{"formula": "platinum tetrafluoride (010) with a potassium chloride (100) overlayer", "xc": "r2SCAN+rVV10", "work of separation [J/m²]": 0.375, "shortest distance across [Å]": 2.54, "interface dipole [eV]": -2.86}
{"formula": "Cu₂CdSiS₄(010) with a ruthenium dioxide (110) overlayer", "xc": "r2SCAN+rVV10", "remark": "this method failed a lab check: work of separation", "work of separation [J/m²]": 1.07}
{"formula": "AgScO₂(011̄2) with a molybdenum disilicide (001) overlayer, lattice match 2", "xc": "r2SCAN+rVV10", "remark": "this method failed a lab check: work of separation", "work of separation [J/m²]": 1.68}
{"formula": "bilayer YCBr", "xc": "r2SCAN+rVV10", "work of separation [J/m²]": 0.226, "shear stiffness [GPa/nm]": 10.6, "gap between the layers' outermost nuclei [Å]": 3.16}
{"formula": "tellurium trioxide (112̄0) with a scandium niobate (010) overlayer, lattice match 2", "xc": "r2SCAN+rVV10", "work of separation [J/m²]": 1.34, "shortest distance across [Å]": 1.95, "interface dipole [eV]": -2.34}
{"formula": "t-HfO₂(101) with a manganese(II) fluoride (110) overlayer", "xc": "r2SCAN+rVV10", "work of separation [J/m²]": 1.06, "shortest distance across [Å]": 2.07, "interface dipole [eV]": 0.917}
{"formula": "bismuth(0001) with a hexagonal lanthanum(0001) overlayer", "xc": "r2SCAN+rVV10", "work of separation [J/m²]": 2.27, "shortest distance across [Å]": 3.13, "contact potential [eV]": -0.787}
{"formula": "Ti₂InN(101̄1) with a lithium(110) overlayer", "xc": "r2SCAN+rVV10", "work of separation [J/m²]": 1.80, "shortest distance across [Å]": 1.93, "contact potential [eV]": -1.02}